Simulation summary

With PBE+D3(BJ), we obtain for tetragonal MoOS (P4/nmm, No. 129) an electronic DOS in a window of about ±0.2 eV centered on the Fermi energy of 0.565 states/eV per atom. With rev-vdW-DF2, we obtain for Li2AgCd (F-43m) an electronic DOS in a window of about ±0.2 eV centered on the Fermi energy of 0.350 states/eV per atom and an average electron speed at the Fermi level of 9.647 10⁵ m/s. Calculations on a (110) slab of cubic lanthanum hexaboride (Pm-3m, No. 221) (11.7 Å slab) with GGA-PBE yield an electronic DOS in a window of about ±0.2 eV centered on the Fermi energy of 0.209 states/eV per atom. With PW91, we obtain for a (100) slab of orthorhombic TiNbSi2 (Immm, No. 71) (5.4 Å slab) an electronic DOS in a window of about ±0.2 eV centered on the Fermi energy of 0.908 states/eV per atom. With r²SCAN, we obtain for the (010) surface of W2MoGe2Si4 (Imm2) (19.6 Å film) an electronic DOS in a window of about ±0.2 eV centered on the Fermi energy of 0.380 states/eV per atom. With LDA (VWN), we obtain for a (101) slab of tetragonal titanium(II) hydride (10.2 Å slab) an electronic DOS in a window of about ±0.2 eV centered on the Fermi energy of 0.596 states/eV per atom. With PBE+D3, we obtain for a (001) slab of orthorhombic distrontium copper trioxide (Immm, No. 71) (12.7 Å slab) (remark: doubtful) an electronic DOS in a window of about ±0.2 eV centered on the Fermi energy of 0.118 states/eV per atom. With GGA-PBEsol, we obtain for a (100) slab of monoclinic CoNiB2 (C2/m, No. 12) (7.2 Å slab) an electronic DOS in a window of about ±0.2 eV centered on the Fermi energy of 0.614 states/eV per atom. Calculations on a (110) film of ScRu (around 9 angstroms thick, outermost scandium swapped out for hafnium) with PBE+SOC (remark: doubtful: the average over energy may be far from the value at the Fermi level itself, and can even change the other way) yield an electronic DOS in a window of about ±0.2 eV centered on the Fermi energy of 0.938 states/eV per atom. With AM05, we obtain for a (110) slab of tetragonal V5S4 (I4/m, No. 87) (6.3 Å slab) an electronic DOS in a window of about ±0.2 eV centered on the Fermi energy of 1.018 states/eV per atom. Calculations on a sheet of rhombohedral CuZnAsBr (R3m, No. 160) (1 monolayer) with r²SCAN yield an electronic DOS in a window of about ±0.2 eV centered on the Fermi energy of 0.236 states/eV per atom. Calculations on Fe4Co (C2/m) with GGA-PBEsol (remark: doubtful) yield an electronic DOS in a window of about ±0.2 eV centered on the Fermi energy of 1.588 states/eV per atom. Calculations on rhombohedral PtTe (R-3m, No. 166) with r²SCAN+rVV10 yield an electronic DOS in a window of about ±0.2 eV centered on the Fermi energy of 0.461 states/eV per atom and an average electron speed at the Fermi level of 8.195 10⁵ m/s. Calculations on a sheet of monoclinic NbWSe4 (Cm, No. 8) (1 monolayer) with LDA yield an electronic DOS in a window of about ±0.2 eV centered on the Fermi energy of 0.603 states/eV per atom. Calculations on the (100) surface of Cu3Se2 (P-421m) (12.8 Å film) with GGA-PBEsol yield an electronic DOS in a window of about ±0.2 eV centered on the Fermi energy of 0.733 states/eV per atom. Calculations on a (110) slab of tetragonal PdAu (P4/nmm, No. 129) (8.1 Å slab) with GGA-PBE yield an electronic DOS in a window of about ±0.2 eV centered on the Fermi energy of 1.027 states/eV per atom. With GGA-PBE, we obtain for the (110) surface of TiIn (P4/mmm) (8.4 Å film) an electronic DOS in a window of about ±0.2 eV centered on the Fermi energy of 1.229 states/eV per atom. Calculations on a sheet of monoclinic ordered Sn0.5Ge0.5Se2 (P2/m, No. 10) (2 ML) with rev-vdW-DF2 yield an electronic DOS in a window of about ±0.2 eV centered on the Fermi energy of 0.212 states/eV per atom. With PBE+D3(BJ), we obtain for monoclinic TiSn2Se6 (C2/m, No. 12) an electronic DOS in a window of about ±0.2 eV centered on the Fermi energy of 0.293 states/eV per atom. Calculations on orthorhombic MnTiS2Br2 (Pmm2, No. 25) with LDA yield an electronic DOS in a window of about ±0.2 eV centered on the Fermi energy of 0.579 states/eV per atom, a spin polarisation near the Fermi level of -7.07 % and a maximum atom-resolved spin moment of 4.080 Bohr magnetons. With GGA-PBEsol, we obtain for orthorhombic NbV (Cmmm, No. 65) an electronic DOS in a window of about ±0.2 eV centered on the Fermi energy of 1.584 states/eV per atom and an average electron speed at the Fermi level of 4.023 10⁵ m/s. Calculations on Fe2CoNi (Pmmm) with GGA-PBE yield an electronic DOS in a window of about ±0.2 eV centered on the Fermi energy of 1.006 states/eV per atom, an average electron speed at the Fermi level of 2.901 10⁵ m/s, a spin polarisation near the Fermi level of -66.49 % and a maximum atom-resolved spin moment of 2.623 Bohr magnetons. Calculations on a (110) slab of tetragonal ordered WGe0.5Si1.5 (P4mm, No. 99) (9.2 Å slab) with rev-vdW-DF2 (remark: doubtful) yield an electronic DOS in a window of about ±0.2 eV centered on the Fermi energy of 0.507 states/eV per atom. Calculations on a (110) slab of tetragonal CrAu4 (I4/m, No. 87) (4.6 Å slab) with GGA-PBE yield an electronic DOS in a window of about ±0.2 eV centered on the Fermi energy of 0.536 states/eV per atom and a spin polarisation near the Fermi level of 47.55 %.